| Crystal | Space group | Case | expt. | Method | Result |
|---|---|---|---|---|---|
| ordered In0.5Al0.5P | P3m1 | - | - | DFT (PBEsol) | unit cell dimension a 3.999 Å; c-axis length 6.585 Å; crystal density 3.710 g cm⁻³; mean nearest-neighbor separation 2.411 Å; In–neighbour distance averaged over the 4 closest atoms 2.511 Å |
| Na | Im-3m | - | a = 4.291 Å (bcc), density = 0.97 g/cm³ (β, bcc, 293 K) | DFT (PBEsol) | unit cell dimension a 4.173 Å; crystal density 1.050 g cm⁻³; mean nearest-neighbor separation 3.614 Å; Na–neighbour distance averaged over the 8 closest atoms 3.614 Å |
| Li3PS2Se2 | P-421m | - | - | DFT (PBE) | unit cell dimension a 6.170 Å; c-axis length 9.100 Å |
| PbGeS3 | P21/c | - | density = 5.05 g/cm³ (monoclinic) | rev-vdW-DF2 | unit cell dimension a 7.242 Å; unit cell dimension b 10.37 Å; c-axis length 6.898 Å; crystal density 4.996 g cm⁻³; mean nearest-neighbor separation 2.343 Å; conventional-cell β 105.1 deg |
| ordered Sb2Se1.5Te1.5 | C2/m | - | - | rev-vdW-DF2 | unit cell dimension a 19.81 Å; unit cell dimension b 4.190 Å; c-axis length 7.261 Å; conventional-cell β 96.62 deg |
| ordered AlP0.4As0.6 | I-4m2 | germanium incorporated on the aluminum sublattice (Ge_Al) (next to 4 As), substituted fraction x = 1/15 | - | DFT (r2SCAN) | unit cell dimension a 3.960 Å; c-axis length 28.02 Å; ⟨d⟩ from the doped site to its 4 NNs 2.510 Å; per-atom volume change ΔV/V_0 0.412 % |
| HfCl4 | P-1 | Se substituting for Cl (2-fold site), 1 in 24 | - | PBE+D3(BJ) | unit cell dimension a 6.201 Å; unit cell dimension b 6.356 Å; c-axis length 7.339 Å; ⟨d⟩ from the doped site to its 2 NNs 2.712 Å; per-atom volume change ΔV/V_0 0.229 % |
| MoCoNiSi3 | R3m | - | - | DFT (PBEsol) | unit cell dimension a 3.769 Å; c-axis length 19.52 Å; crystal density 6.176 g cm⁻³; mean nearest-neighbor separation 2.326 Å; min. internuclear distance 2.303 Å |
| GePb2 | I-4m2 | - | - | DFT (PBE) | unit cell dimension a 4.651 Å; c-axis length 20.45 Å; crystal density 7.315 g cm⁻³; mean nearest-neighbor separation 2.848 Å; min. internuclear distance 2.810 Å |
| W3ReS6Se2 | Cm | - | - | PBE+D3(BJ) | unit cell dimension a 12.44 Å; unit cell dimension b 3.166 Å; c-axis length 10.95 Å; conventional-cell β 98.32 deg |
| m-hafnia | - | nitrogen incorporated on the oxygen sublattice (N_O) (4-fold site), x_N = 6.25% | - | DFT (PBE) | unit cell dimension a 5.137 Å; unit cell dimension b 5.245 Å; c-axis length 5.375 Å; ⟨d⟩ from the doped site to its 4 NNs 2.240 Å; per-atom volume change ΔV/V_0 0.677 % |
| GeSi2N4 | Pm | carbon incorporated on the nitrogen sublattice (C_N) (site 4 of 8), x_C = 4.17% | - | DFT (PBEsol) | unit cell dimension a 7.758 Å; unit cell dimension b 2.975 Å; c-axis length 7.765 Å; ⟨d⟩ from the doped site to its 3 NNs 1.833 Å; per-atom volume change ΔV/V_0 0.749 % |